DFT results

At the r²SCAN level, the tetragonal P42/nmc phase of HfO₂ with La (3.12% of cation sites) and Gd (3.12% of cation sites), charge-balanced by vacancies on 1.56% of the O sublattice (stress-free, one quasi-random Hf30LaGdO63 cell) (remark: not checked against measurements; the tetragonal cell is distorted, and is tetragonal only on average; 4f levels left out) shows a calculated energy gap (counting any defect levels) of 4.71 eV.